Simulation summary

product complex for the gas-phase ligand-exchange reaction InF3 + Al(CH3)3 → In(CH3)F2 + Al(CH3)2F, total electron spin 0
functional: ωB97X-D3(BJ)
Al-F distance (bond that the reaction forms): 1.82 Å
Al-F Mayer bond order (bond that the reaction forms): 0.63

hydroxylated α-cristobalite SiO2(101) (single silanols, 4.9 OH/nm²), band of the bend of OH bonded to Si (mixed with the Si-O stretch of OH bonded to Si; 2 modes per cell) at the reacting site before the step O-HfCl3* + NH3 → O-HfCl2(NH2)* + HCl (earlier: HfCl4 binds at O-H and loses Cl as HCl), 1.6 nm² surface cell
functional: r2SCAN+rVV10
remark: such values missed their lab check in r2SCAN+rVV10
harmonic wavenumber (intensity-weighted mean): 906 cm-1
harmonic wavenumber with D in place of H: 722 cm-1

substitutional Cl on the O site in amorphous In-Zn-O (In:Zn = 1:3), on a fourfold-coordinated O site with Zn (1.97, 1.99, 2.06 Å) and In (2.22 Å) neighbors in the pristine host
functional: HSE06
remark: a learned potential made the glass; not checked against measurements; one site in one model
transition level below conduction band (+1/-1): -1.49 eV

SiHI3(ads) → SiHI2(ads) + I(ads) on Si-terminated TaSi2(10-12)
functional: harmonic transition-state theory on RPBE//rev-vdW-DF2
remark: the reactant is unbound in this method, so this means little
log10 of the forward rate constant in s⁻¹ (200 °C): 9.7
log10 of the forward rate constant in s⁻¹ (300 °C): 10.1
log10 of the forward rate constant in s⁻¹ (400 °C): 10.5